DFT results

Q: What does HSE12s give for Li14Cu2O9 (P-3) (remark: doubtful)?
A: The computed E_g is 3.86 eV.

Q: What does r2SCAN+SOC give for a GeSi3C3Sn(0 1 0) slab (Amm2) (film 17.2 angstroms in thickness)?
A: The computed E_g is 0.00 eV.

Q: What does hybrid DFT (HSE06) give for an Au8Ag3In2(1 1 0) slab (Cmmm) (film 7.0 angstroms in thickness)?
A: The computed E_g is 0.00 eV.

Task: estimate the hybrid DFT (HSE06) result for an Y3IrPd2Al3(10-10) slab (P-62m) (film 18.1 angstroms in thickness).
Answer: computed E_g 0.00 eV

Task: estimate the hybrid DFT (HSE06) result for LaCu2GaSn (P4/nmm).
Answer: computed E_g 0.00 eV

Task: estimate the HSE03 result for a ScIn3AlN5(1 0 0) slab (Imm2) (film 6.9 angstroms in thickness).
Answer: computed E_g 1.22 eV

Task: estimate the hybrid DFT (HSE06) result for HfTe (P-6m2).
Answer: computed E_g 0.00 eV

Task: estimate the hybrid DFT (HSE06) result for Cd2Ge2PAs3 (C2).
Answer: computed E_g 0.77 eV

Q: What does hybrid DFT (HSE06) give for a BaSrBiF2(1 0 0) slab (I4mm) (film 4.1 angstroms in thickness)?
A: The computed E_g is 0.00 eV.

Task: estimate the hybrid DFT (HSE06) result for ScAlO3 perovskite (Pnma).
Answer: computed E_g 6.61 eV

Q: What does hybrid DFT (HSE06) give for a ZrTaC2(0 1 0) slab (Pmmn) (film 4.6 angstroms in thickness)?
A: The computed E_g is 0.00 eV.

Q: What does hybrid DFT (HSE06) give for Pd6CuAl2 (Fmmm)?
A: The computed E_g is 0.00 eV.

Task: estimate the r2SCAN+SOC result for RuSnSe (P21/c).
Answer: computed E_g 0.00 eV

Task: estimate the DFT (r2SCAN) result for a MgSeO4(1 0 0) slab (I-4) (film 13.5 angstroms in thickness).
Answer: computed E_g 4.21 eV

Q: What does DFT (PBEsol) give for a (110) film of Zr3Ag5 (about 7 Å thick, with Au for the outermost Ag)?
A: The computed E_g is 0.00 eV.

Q: What does hybrid DFT (HSE06) give for LiCrCoIO6 (R3)?
A: The computed E_g is 2.60 eV.

Q: What does DFT (r2SCAN) give for the (100) surface of K2HgGeSe4 (I-42m) (15.9 Å film)?
A: The computed E_g is 1.91 eV.

Task: estimate the hybrid DFT (HSE06) result for Mg2CrFeAl2O8 (Imm2) (remark: not the ground state; doubtful).
Answer: computed E_g 2.49 eV

Q: What does DFT (PBEsol) give for a (110) film of MgAg2Cu (about 11 Å thick, with Au for the outermost Ag)?
A: The computed E_g is 0.00 eV.

Task: estimate the DFT (r2SCAN) result for V6CrOs3Ru2 (Immm).
Answer: computed E_g 0.00 eV

Q: What does hybrid DFT (HSE06) give for Sr2SiF8 (C2/m)?
A: The computed E_g is 8.90 eV.

Q: What does HISS give for an In2PSb(10-10) slab (P-3m1) (film 6.9 angstroms in thickness)?
A: The computed E_g is 0.00 eV.

Task: estimate the HSEsol result for Te2Se (R3m).
Answer: computed E_g 0.72 eV

Q: What does vdW-DF2 give for Y3Pd2Sn3 (P-62m)?
A: The computed E_g is 0.00 eV.

Q: What does hybrid DFT (HSE06) give for a slab cut parallel to the (001) plane of BaMgS2 (~9 Å thick, indexed on the ordered crystal's axes, outermost Ba replaced by Sr)?
A: The computed E_g is 3.49 eV.

Task: estimate the HISS result for Fe4Pt4Ni (I4/mmm).
Answer: computed E_g 0.00 eV

Q: What does BEEF-vdW give for BaScCuTe3 (Cmcm)?
A: The computed E_g is 0.33 eV.

Q: What does vdW-DF-cx give for InCu3O2 (Cmce)?
A: The computed E_g is 0.00 eV.

Task: estimate the DFT (PBEsol) result for Sc6Ge2N (Fm-3m).
Answer: computed E_g 0.00 eV

Q: What does hybrid DFT (HSE06) give for a slab cut parallel to the (10-10) plane of K2AlF6 (~10 Å thick, indexed on the ordered crystal's axes, outermost K replaced by Cs)?
A: The computed E_g is 0.00 eV.

Task: estimate the hybrid DFT (HSE06) result for a Nb3VN4(11-20) slab (P3m1) (film 7.8 angstroms in thickness).
Answer: computed E_g 0.00 eV

Q: What does rSCAN give for HfScNbB6 (P-6m2)?
A: The computed E_g is 0.00 eV.